DFT results

Q: What does LDA give for LaNiO₃ (R-3c, no. 167) (remark: doubtful: the average over energy may be far from the value at the Fermi level itself, and can even change the other way)?
A: The mean density of states in a window of roughly ±0.2 eV centred on E_F is 0.421 states/eV per atom.

Q: What does r2SCAN give for Sc₃CoCu₂Al₃ (P-62m, no. 189)?
A: The mean density of states in a window of roughly ±0.2 eV centred on E_F is 0.855 states/eV per atom.

Q: What does LDA give for Zr₂Ta₃Cr (R-3m, no. 166)?
A: The mean density of states in a window of roughly ±0.2 eV centred on E_F is 1.550 states/eV per atom.

Q: What does optB88-vdW give for Ta₅Fe₄Cu (P4/mmm, no. 123)?
A: The mean density of states in a window of roughly ±0.2 eV centred on E_F is 0.770 states/eV per atom, the spin polarisation near the Fermi level is 49.05 % and the maximum local spin moment is 1.070 Bohr magnetons.

Task: estimate the LDA result for Ti₆CoS₂ (P-62m, no. 189).
Answer: mean density of states in a window of roughly ±0.2 eV centred on E_F 0.725 states/eV per atom

Task: estimate the r2SCAN result for Hf2Ti2MoIr3 (I-4m2) (+1% biaxial strain in the (001) plane, other dimensions held) (remark: doubtful: the average over energy may be far from the value at the Fermi level itself, and can even change the other way).
Answer: mean density of states in a window of roughly ±0.2 eV centred on E_F 0.434 states/eV per atom

Task: estimate the rVV10 result for CdAsI (P21/m).
Answer: mean density of states in a window of roughly ±0.2 eV centred on E_F 0.196 states/eV per atom

Task: estimate the r2SCAN+SOC result for Ta5Nb4 (Fmmm) (-0.75% uniaxial strain along [010]).
Answer: mean density of states in a window of roughly ±0.2 eV centred on E_F 1.284 states/eV per atom

Q: What does TM give for L12 PtCu₃ (-2% equibiaxial strain in (110))?
A: The mean density of states in a window of roughly ±0.2 eV centred on E_F is 0.457 states/eV per atom.

Q: What does PBEsol give for YRu (Pm-3m) (-0.75% uniaxial strain along [111])?
A: The mean density of states in a window of roughly ±0.2 eV centred on E_F is 0.892 states/eV per atom, the average band velocity magnitude at E_F is 5.429 10⁵ m/s, the E(ε) − E(0) is 0.311 meV per atom and the uniaxial normal stress (compression negative) is -0.733 GPa.

Q: What does HSE06 give for TiW₂NiSi₄ (Pm, no. 6) (+2.4% uniaxial deformation along [010], cell otherwise fixed)?
A: The mean density of states in a window of roughly ±0.2 eV centred on E_F is 0.507 states/eV per atom.

Task: estimate the PBEsol result for TaPd (P4/nmm).
Answer: mean density of states in a window of roughly ±0.2 eV centred on E_F 0.550 states/eV per atom, average band velocity magnitude at E_F 4.489 10⁵ m/s, G_H 69.61 GPa, modulus of elasticity (Hill average) 189.5 GPa, C11 272.6 GPa and C12 240.6 GPa

Task: estimate the WC result for MnFe₅PtCo (Amm2, no. 38) (under 2.5 GPa pressure).
Answer: mean density of states in a window of roughly ±0.2 eV centred on E_F 0.895 states/eV per atom, spin polarisation near the Fermi level 9.89 % and maximum local spin moment 2.686 Bohr magnetons

Q: What does AM05 give for Zr₂CuAsP (P3m1, no. 156) (under 10 GPa pressure)?
A: The mean density of states in a window of roughly ±0.2 eV centred on E_F is 0.503 states/eV per atom.

Task: estimate the r2SCAN result for TiRh₂B₄ (Immm, no. 71) (remark: doubtful).
Answer: mean density of states in a window of roughly ±0.2 eV centred on E_F 0.304 states/eV per atom

Q: What does SCAN give for ordered Cd₀.₂₅Zn₀.₇₅Pt (I4/mmm, no. 139)?
A: The mean density of states in a window of roughly ±0.2 eV centred on E_F is 0.218 states/eV per atom.

Q: What does r2SCAN+rVV10 give for InSnS (R-3m)?
A: The mean density of states in a window of roughly ±0.2 eV centred on E_F is 0.102 states/eV per atom.

Q: What does vdW-DF2 give for Sc₅Pt₄Li (P4/mmm, no. 123) (-1.6% equibiaxial strain in (001))?
A: The mean density of states in a window of roughly ±0.2 eV centred on E_F is 0.874 states/eV per atom.

Q: What does r2SCAN give for HfNbCGe (P-3m1, no. 164) (at the lattice parameters of HfNbCSn)?
A: The mean density of states in a window of roughly ±0.2 eV centred on E_F is 0.389 states/eV per atom.

Q: What does WC give for RuCuPtAl (F-43m, no. 216) (remark: doubtful)?
A: The mean density of states in a window of roughly ±0.2 eV centred on E_F is 1.328 states/eV per atom and the maximum local spin moment is 0.000 Bohr magnetons.

Q: What does SCAN give for V₃Fe (Pm-3n, no. 223) (at the lattice parameters of V₃Rh) (remark: doubtful)?
A: The mean density of states in a window of roughly ±0.2 eV centred on E_F is 0.909 states/eV per atom.

Task: estimate the HSE06 result for BaIn4P2 (C2/m).
Answer: mean density of states in a window of roughly ±0.2 eV centred on E_F 0.327 states/eV per atom

Task: estimate the vdW-DF-C09 result for Zr5Mo2 (I4/mmm) (on the lattice of Nb5Mo2).
Answer: mean density of states in a window of roughly ±0.2 eV centred on E_F 1.322 states/eV per atom

Task: estimate the LDA result for TiNiSi₄ (F222, no. 22).
Answer: mean density of states in a window of roughly ±0.2 eV centred on E_F 0.594 states/eV per atom

Q: What does LDA give for ScNiBi₂ (P4/nmm, no. 129) (under 0.5 GPa pressure)?
A: The mean density of states in a window of roughly ±0.2 eV centred on E_F is 0.636 states/eV per atom.

Q: What does LDA give for ordered CuGeS₀.₅Se₁.₅ (I4/mmm, no. 139) (under 4 GPa pressure)?
A: The mean density of states in a window of roughly ±0.2 eV centred on E_F is 0.481 states/eV per atom.

Task: estimate the r2SCAN result for HfMo2CrN4 (P3m1).
Answer: mean density of states in a window of roughly ±0.2 eV centred on E_F 0.337 states/eV per atom, spin polarisation near the Fermi level 6.91 % and maximum local spin moment 2.638 Bohr magnetons

Task: estimate the BEEF-vdW result for TaCoIr (Cmcm) (on the lattice of TaCoNi).
Answer: mean density of states in a window of roughly ±0.2 eV centred on E_F 0.793 states/eV per atom

Task: estimate the r2SCAN result for La₂MnFe₃As₄ (P-4m2, no. 115) (remark: not the ground state).
Answer: mean density of states in a window of roughly ±0.2 eV centred on E_F 0.657 states/eV per atom, spin polarisation near the Fermi level -51.10 % and maximum local spin moment 3.958 Bohr magnetons

Q: What does LDA give for Bi2O2Te (I4/mmm)?
A: The mean density of states in a window of roughly ±0.2 eV centred on E_F is 0.060 states/eV per atom.

Q: What does vdW-DF-C09 give for Ag₂NiSn (P4/nmm, no. 129)?
A: The mean density of states in a window of roughly ±0.2 eV centred on E_F is 0.456 states/eV per atom.

Task: estimate the SOGGA result for Co₂PtNi (Amm2, no. 38) (-4.5% biaxial strain parallel to (100), zero out-of-plane strain) (remark: doubtful: the average over energy may be far from the value at the Fermi level itself, and can even change the other way).
Answer: mean density of states in a window of roughly ±0.2 eV centred on E_F 0.964 states/eV per atom and spin polarisation near the Fermi level -59.33 %